| formula | symmetry | case | theory | remark | result |
|---|---|---|---|---|---|
| WSi2 | #139 | P in an interstitial position (P_i), under 1 bar each of PH3 and H2, if no compound forms | RPBE on rescaled r2SCAN geometries | not checked against measurements | log10 of the equilibrium concentration of dissolved P in atoms per host atom at 100 °C -84.8; log10 of the equilibrium concentration of dissolved P in atoms per host atom at 400 °C -46.6; log10 of the equilibrium concentration of dissolved P in atoms per host atom at 800 °C -28.8 |
| RuO2 | #136 | P in an interstitial position (P_i), under 1 bar of P2, if no compound forms | RPBE on rescaled r2SCAN geometries | not checked against measurements; run without spin, though r2SCAN would give the crystal moments; beyond the dilute limit, so only a formal value | log10 of the equilibrium concentration of dissolved P in atoms per host atom at 100 °C 0.3 |
| Al3Ti | #139 | P in an interstitial position (P_i), under 1 bar each of PH3 and H2, if no compound forms | DFT-r2SCAN | not checked against measurements | log10 of the equilibrium concentration of dissolved P in atoms per host atom at 100 °C -18.0; log10 of the equilibrium concentration of dissolved P in atoms per host atom at 400 °C -9.8; log10 of the equilibrium concentration of dissolved P in atoms per host atom at 800 °C -5.8 |